Calculated properties

According to one-shot HSE06 on r2SCAN+rVV10 orbitals and geometries, a free-standing (010) slab of antipolar orthorhombic (Pbca) ZrO$_{2}$ with 8 cation layers (orientation given in the axes of a 10.1 × 5.3 × 5.1 Å cell, both faces clean) (remark: not checked against measurements; the k-mesh can miss a band edge) has a bulk-referenced electron affinity (average of the two surfaces) of 4.11 eV.
At the one-shot HSE06 on r2SCAN+rVV10 orbitals and geometries level, an unsupported 5-cation-layer HfO$_{2}$ (-111) slab cleaved from the monoclinic P21/c phase (+1.5% equibiaxial strain, adsorbate-free) (remark: not checked against measurements; the k-mesh can miss a band edge) shows a bulk-referenced electron affinity (average of the two surfaces) of 2.14 eV.